| Crystal | Symmetry | System | Theory | E_sol(Co_Ru) [eV] | Solution energy of Co on the Ru site at saturation [eV] | Co_Ru defect relaxation volume ΔV_rel [Å³] |
|---|---|---|---|---|---|---|
| Ru2ZrY | P4/mmm | Co as a dilute alloying solute | PBEsol | 0.16 | 0.31 | -1.9 |